When SiCl4 adsorbed on Ni-terminated δ-Ni2Si(100) (axes b < a < c) precovered with 22.9 Ni per nm² (1.05 nm² cell) is calculated with rev-vdW-DF2, the shortest Cl–Ni bond length between adsorbate and surface is 2.31 angstrom and the d_max(Cl-Si) within the adsorbate is 2.08 angstrom.